Calculated properties

AuScCl4 (space group C2/m), on the lattice of AuScBr4 | PBE+D3(BJ) | computed minimum direct energy gap: 1.233 eV